Simulation summary

rock salt GaN with Y on 25% of the cation sites, stress-free, one quasi-random Ga36Y12N48 cell by r2SCAN+rVV10 (remark: this method missed its lab check) => energy relative to the wurtzite phase 516.2 meV per formula unit